Calculated properties

With PBE, we obtain for a 2D sheet of tungsten ditelluride (remark: without LO-TO splitting) a highest Γ-point phonon frequency of 239 cm^-1.

With r²SCAN, we obtain for Pb2SeTe in P4mm (+1% uniaxial strain along [001], other dimensions held) a lowest q = 0 optical phonon frequency ν_opt (minus sign if imaginary) of -41.01 cm^-1.